We ran r2SCAN on trigonal ZrSn₂S₃Se₃ (P3m1) and found that its hole mass (harmonic mean over directions) is 0.289 m_e. We ran EV93 on rhombohedral Cs₅CuSbAs (R3m) and found that its hole mass (harmonic mean over directions) is 0.992 m_e. We ran PBEsol on ZnSiSb2 (I-42d) and found that its hole mass (harmonic mean over directions) is 0.088 m_e, its shear modulus (Hill average) is 32.10 GPa, its Young's modulus (Hill average) is 80.99 GPa, its elastic constant C11 is 86.47 GPa and its elastic constant C12 is 41.26 GPa. When triclinic ZnC₄H₄SeS₃ (P1) is calculated with PBEsol (remark: doubtful), the hole mass (harmonic mean over directions) is 2.098 m_e. We ran r2SCAN+rVV10 on Zr2SSe3 (P-3m1) and found that its hole mass (harmonic mean over directions) is 0.588 m_e. We ran mTASK on monoclinic ScAsO₄ (scandium orthoarsenate) (P2₁/c) and found that its hole mass (harmonic mean over directions) is 2.093 m_e. When cubic NaLaOsH₆ (F4̄3m) is calculated with LDA, the hole mass (harmonic mean over directions) is 2.440 m_e. We ran SOGGA on rhombohedral CsRb₂YI₆ (R3) (remark: doubtful) and found that its hole mass (harmonic mean over directions) is 4.964 m_e. When TiGeO4 (I-4m2) (+1.2% biaxial strain in the (001) plane) is calculated with r2SCAN, the hole mass (harmonic mean over directions) is 1.831 m_e. We ran LDA on tetragonal AgCuCdSiSe₄ (I4̄) (remark: doubtful: the gap is so narrow that the bands may be inverted) and found that its hole mass (harmonic mean over directions) is 0.113 m_e. When hexagonal WMo₃S₈ (P6̄m2) is calculated with r2SCAN, the hole mass (harmonic mean over directions) is 0.739 m_e. We ran r2SCAN on orthorhombic CdZn₃O₄ (Pmm2) and found that its hole mass (harmonic mean over directions) is 0.386 m_e.